Within HSE06 with independent particles, at 589 nm, CaN$_{6}$ (Fddd) (wavelength: 589) is found to have a refractive index at 589 nm, if that lies below the direct gap, on HSE06's bands of 1.91 and a birefringence at 589 nm, if that lies below the direct gap, on HSE06's bands of 0.687.
Within HSE06 with independent particles, at 589 nm, CaZr(BO3)2 (R-3) (wavelength: 589) is found to have a refractive index at 589 nm, if that lies below the direct gap, on HSE06's bands of 1.76 and a birefringence at 589 nm, if that lies below the direct gap, on HSE06's bands of 0.070.
tin oxide (Sn$_{2}$O$_{3}$) (R-3) (wavelength: 589) was studied in HSE06 with independent particles, at 589 nm, where its refractive index at 589 nm, if that lies below the direct gap, on HSE06's bands equals 1.97 and its birefringence at 589 nm, if that lies below the direct gap, on HSE06's bands equals 0.045.
Within HSE06 with independent particles, at 589 nm, BCa$_{3}$O$_{3}$Sb (P6$_{3}$/mmc) (wavelength: 589) is found to have a refractive index at 589 nm, if that lies below the direct gap, on HSE06's bands of 2.40 and a birefringence at 589 nm, if that lies below the direct gap, on HSE06's bands of 0.094.